Task: estimate the LDA on r2SCAN+rVV10 geometries result for a free-standing (110) film of 6 cation layers cut from polar orthorhombic (Pca21) ZrO2 (polar axis c, bare) (remark: not checked against measurements).
Answer: surface energy σ (mean of both faces) 1.7 J/m², E − E(bulk monoclinic P21/c) 698.9 meV per cation, E(parent bulk) − E(monoclinic P21/c bulk) 40.1 meV per cation and abs(E_vac(top face) − E_vac(bottom face)) 0.00 eV

Task: estimate the PBEsol on r2SCAN+rVV10 geometries result for an M-phase (P21/c) HfO2 (110) film with 8 layers of metal ions and vacuum on both sides (1 × (2 N replacing 3 O) per surface in a 38 Å² cell) (remark: not checked against measurements).
Answer: surface energy σ (mean of both faces, relative to the crystal and free NH3 and H2O at 0 K) 3.5 J/m², energy with respect to the bulk monoclinic (P21/c) phase and isolated NH3 and H2O molecules at 0 K 1029.0 meV per cation, total energy change from the clean film per replacement of 3 O by 2 N, with NH3 uptake and H2O release (exothermic if negative) 4.615 eV and abs(E_vac(top face) − E_vac(bottom face)) 0.00 eV

Task: estimate the one-shot HSE06 on r2SCAN+rVV10 orbitals and geometries result for a freestanding (110)-oriented Hf0.5Zr0.5O2 thin film 8 cation layers thick, cut from the ferroelectric orthorhombic Pca2_1 phase (clean slab, biaxial strain of -3%, polar axis along c, alternating Hf/Zr layers) (remark: not checked against measurements; it may have no barrier to the lower form; only metastable).
Answer: surface energy σ (mean of both faces, relative to the equally strained crystal) 1.8 J/m² and E − E_bulk(monoclinic P21/c, unstrained) 629.8 meV per cation